DFT results

PBE0-D3(BJ)//ωB97X-D3(BJ) gives the gas-phase dissociative ionization e⁻ + 2-C4F8 → CF3CFCCF3 + F⁺ + 2 e⁻ (parent molecule: (E)-octafluoro-2-butene) a thermochemical threshold energy at 0 K of 22.39 eV.
transition-state theory on RPBE//r²SCAN+rVV10 predicts that the etch step (*Si)2(*SiF)Si• + COF2(g) → (*Si)2(*SiF)SiF + COF(g) (the dangling bond taking F from COF2) on Si(100)-(2×1):F with one F on each dimer atom (1.18 nm² cell) (remark: r2SCAN+rVV10 missed its lab check on barriers; semilocal DFT tends to lower or remove radicals' barriers) has a log10 of the rate of crossing the barrier in s⁻¹ (from the gas at 1 Torr, per free site, 25 °C) of -19.2, a log10 of the rate of crossing the barrier in s⁻¹ (from the gas at 1 Torr, per free site, 250 °C) of -9.9 and a log10 of the rate of crossing the barrier in s⁻¹ (from the gas at 1 Torr, per free site, 600 °C) of -4.7.
HSE06 on r²SCAN geometries gives an O atom (bonded to 3 In and 1 Ga at 1.88 to 2.50 Å) in amorphous ternary oxide containing indium and gallium in a mole ratio of 2 to 1 (defect-free, quenched sample 2) (remark: such values missed their lab check; a learned potential made the glass) a quadrupole coupling C_Q of ¹⁷O of -1.74 MHz.
r2SCAN gives a self-trapped hole center in the peroxide configuration (q = +2) in amorphous In-Ga-Zn oxide (10:1:1 cation ratio) (on atoms within a few Å of an O site at the top of the valence band, originally bonded to Ga at 1.89 Å, In at 2.10 Å, In at 2.25 Å, In at 2.38 Å) (remark: a learned potential made the glass; not checked against measurements, and a related check on crystals missed; one site in one model; includes a lasting rearrangement of the glass) a transition level below conduction band (+2/0) of 1.03 eV and a transition level above valence band (+2/0) of 0.10 eV.
PBEsol predicts that antisite mixing between the sublattices of Al2Ca (No. 227) (long-range order parameter 0.76, where 1 is ordered and 0 random) has a density of 2.40 g/cm³ and a volume change from the perfect crystal with as many sites (uncertain by 0.5 points or more) of 3.7 %.
RPBE//rev-vdW-DF2 gives CO(ads) on Mo(111) (remark: the same calculation in rev-vdW-DF2 missed its lab check on binding energies) a harmonic free energy of adsorption at 10 Pa (200 °C) of -0.25 eV, a harmonic free energy of adsorption at 10 Pa (300 °C) of -0.01 eV and a harmonic free energy of adsorption at 10 Pa (400 °C) of 0.23 eV.
RPBE//rev-vdW-DF2 gives the surface reaction Rh(C2H5)F2_ads → Rh(C2H5)F_ads + F_ads on RhAl(110), Al/Rh termination (remark: this method puts whole depositions too far uphill) a reaction energy (each species adsorbed separately) of -0.04 eV.
ωB97X-D3(BJ) predicts that gaseous Ru(chd)⁺ (doublet, cation of: (1,3-cyclohexadiene)ruthenium) has a Hirshfeld charge on the Ru atom of 0.64 e, a Hirshfeld charge on the 1,3-cyclohexadiene ligand of 0.36 e, a Hirshfeld spin population on the Ru atom of 1.03 and a Hirshfeld spin population on the 1,3-cyclohexadiene ligand of -0.03.
PBEsol gives antipolar orthorhombic (Pbca) ZrO2 with uncompensated vacancies on 1.56% of the O sites (stress-free, Zr32O63 cell) (remark: not checked against measurements) an energy relative to the polar Pca21 phase of -12.7 meV per formula unit.
optB88-vdW//rev-vdW-DF2 gives RuCl(ads) on Ru(0001) (remark: the same calculation in rev-vdW-DF2 missed its lab check) a formation energy (against Ru(s), HCl(g) and H2(g)) of -0.40 eV.
PBE0-D3(BJ) on r²SCAN+rVV10 geometries predicts that the reaction Si-O + H2O → Si-OH + H-O of one molecule with one Si-O bond in Y2Si2O7 in non-crystalline form (at one 1.62 Å bond picked for a low transition state, with the attacked Si bonded to 4 O, and the leaving O to 1 Si and 2 Y at angles of 94° and 126° to the bond) (remark: the same calculation in r2SCAN+rVV10 missed its lab check on reaction energies; a learned potential made the glass; other bonds change too; the search is unsure in glasses with a metal; the attacked bond doesn't fully break) has a reaction energy (from the free gas and the empty glass, negative if favourable) of 0.13 eV.
r2SCAN gives an ordered alloy with Ge on 1 of 8 Al sites in AlN (P63mc) (wurtzite structure, neutral Al7GeN8 cell of symmetry P3m1, in shear on (10-10) along [-12-10], other stresses relaxed) (remark: run without spin, though a magnetic state lies lower at the highest stress) a volume change (at 1.4% shear strain) of -0.1 %, a volume change (at 2.4% shear strain) of -0.2 %, a volume change (at 3.5% shear strain) of -0.3 %, a volume change (at 7% shear strain) of -0.5 %, a volume change (at 10.5% shear strain) of -0.8 % and a volume change (at 14% shear strain) of -1.1 %.
a collision-limit estimate on r²SCAN-D4//PBE0-D3(BJ) predicts that the gas-phase reaction AlMe2(OH) → AlMe(OH) + Me (remark: not checked against measurements) has a log10 of an upper bound on the high-pressure rate constant in s⁻¹ (200 °C) of -17.3, a log10 of an upper bound on the high-pressure rate constant in s⁻¹ (300 °C) of -11.1 and a log10 of an upper bound on the high-pressure rate constant in s⁻¹ (400 °C) of -6.9.
transition-state theory on r²SCAN+rVV10 (no better than guessing on published processes) gives the initial uptake of diethylzinc after the inhibitor (dimethylamino)trimethylsilane (100 Pa; a layer with a one-molecule gap in each cell wherever it stays) on bare Mo(110) versus amorphous SiO2 with 4.1 OH per nm² (precursor at 10 Pa) (remark: this method missed its lab check on sticking probabilities; first steps on ideal surfaces, not a film's selectivity; one patch of a glass that a learned potential made; the slab has a lower form; this approach missed its lab check on selectivity; uptake on Mo(110) may be too high; uptake on SiO2 may be too high) a log10 of the uptake rate on Mo(110) over that on SiO2 (150 °C) of 6.7 and a log10 of the uptake rate on Mo(110) over that on SiO2 (250 °C) of 6.4.
scalar-relativistic r²SCAN gives an isolated pair of neutral Na and Zn atoms (lowest electronic state found, spin-unrestricted) a net number of unpaired spins (2.8 Å apart) of 1.
r²SCAN+rVV10//rev-vdW-DF2 gives adsorbed CCCCC on Al-terminated Al3Ti(110) (remark: the same calculation in rev-vdW-DF2 missed its lab check) a formation energy (against CH4(g) and H2(g)) of 9.40 eV.
HSE06 gives interstitial O in amorphous In-Zn-O with an In/Zn atomic ratio of 1/2 (at a site where it rests at charge 0 as a peroxide ion, with O bonded to In at 2.18 Å, In at 2.23 Å, In at 2.32 Å, and O bonded to Zn at 2.02 Å, Zn at 2.05 Å, Zn at 2.27 Å, Fermi level at the conduction band minimum, against ½O2) (remark: a learned potential made the glass; not checked against measurements, and a related check on crystals missed; a single hole may be bound too weakly; one site in one model; includes a lasting rearrangement of the glass; a lower form of another sort isn't counted) a formation energy (charge -1) of 0.73 eV.
transition-state theory on rev-vdW-DF2//r²SCAN+rVV10 predicts that H2O adsorbed on a full inhibitor layer of butanal (bound by butanal → C4H7O* + ½ H2; 4.0 per nm²) on bare W(110) surface (1.48 nm² cell) (remark: r2SCAN+rVV10 missed its lab check on layers' densities and losses) has a Arrhenius activation energy of molecular desorption (250 °C) of 0.54 eV, a log10 of the rate constant of molecular desorption in s⁻¹ (150 °C) of 10.8, a log10 of the rate constant of molecular desorption in s⁻¹ (250 °C) of 12.1 and a log10 of the rate constant of molecular desorption in s⁻¹ (350 °C) of 12.9.
a collision-limit estimate on ωB97M-V//PBE0-D3(BJ) predicts that the gas-phase reaction ZnMe(NEtMe) → Zn(NEtMe) + Me (remark: not checked against measurements) has a log10 of an upper bound on the high-pressure rate constant in s⁻¹ (200 °C) of -17.5, a log10 of an upper bound on the high-pressure rate constant in s⁻¹ (300 °C) of -11.2 and a log10 of an upper bound on the high-pressure rate constant in s⁻¹ (400 °C) of -6.8.
transition-state theory on optB88-vdW//r²SCAN+rVV10 (no better than guessing on published processes) gives the initial uptake of RuO4 after the inhibitor benzotriazole (100 Pa; a layer with a one-molecule gap in each cell wherever it stays) on bare Cu(111) vs. methylated amorphous SiO2 standing in for SiOCH, σ(Si-CH3) = 2.8 nm⁻², σ(OH) = 1.4 nm⁻² (precursor at 10 Pa) (remark: r2SCAN+rVV10 missed its lab check on sticking probabilities; first steps on ideal surfaces, not a film's selectivity; one patch of a glass that a learned potential made; the slab may have a lower form; this approach missed its lab check on selectivity; uptake on Cu(111) is rough; uptake on SiOCH may be too low) a log10 of the uptake rate on Cu(111) over that on SiOCH (150 °C) of 11.8, a log10 of the uptake rate on Cu(111) over that on SiOCH (250 °C) of 9.9 and a log10 of the uptake rate on Cu(111) over that on SiOCH (350 °C) of 8.5.
r²SCAN+rVV10 on r²SCAN geometries predicts that interstitial Ru in amorphous ZrO2 (charge +3, Fermi level at mid-gap, mean over cells' lowest sites) (remark: not checked against measurements; a learned potential made the glass) has a solution energy (against bulk Ru) of 1.64 eV and a solution energy (against a free Ru atom) of -5.03 eV.
r2SCAN predicts that a Mo interstitial in 4H-carborundum (in its lowest form at each charge) (remark: the spin is unsure; not checked against measurements) has a transition level above valence band (+2/+1) of 0.48 eV, a pressure coefficient of the transition level's height above the valence band (+2/+1) of 0 meV/GPa and a pressure coefficient of the transition level's depth below the conduction band (+2/+1) of 2 meV/GPa.
ωB97M-V//PBE0-D3(BJ) predicts that the gas-phase reaction AlH2(dmap) → AlH2(CH3N(CH2)CH3) + CH3CHO (dmap: 1-dimethylamino-2-propoxide) (remark: this method missed its lab check on main-group barriers; the saddle lies below the separated products) has an activation enthalpy at 298 K (one step) of 247.2 kJ/mol.
harmonic transition-state theory on optB88-vdW//rev-vdW-DF2 predicts that Mo(OH)(ads) → MoO(ads) + H(ads) on Si-terminated tetragonal MoSi2(112) (remark: the same calculation in rev-vdW-DF2 missed its lab check on barriers) has a log10 of the forward rate constant in s⁻¹ (200 °C) of -0.8, a log10 of the forward rate constant in s⁻¹ (300 °C) of 1.5, a log10 of the forward rate constant in s⁻¹ (400 °C) of 3.1 and a log10 of the backward rate constant in s⁻¹ (300 °C, per site at unit coverages) of -1.4.